DFT results

Within GGA-PBEsol, hexagonal C₂NZr₃ in P6₃22 is found to have a bulk modulus B_0 of 241 GPa.

monoclinic CdMg₆O₈Zn in P2/m was studied in MACE-MPA-0 (machine-learned potential), where its bulk modulus B_0 equals 147 GPa.

Within LDA, CuAu-ordered AlAs₂In is found to have a bulk modulus B_0 of 68 GPa.

Within MACE-MPA-0 (machine-learned potential), trigonal Al₃Ga₄InO₁₂ in P3̄m1 is found to have a bulk modulus B_0 of 185 GPa.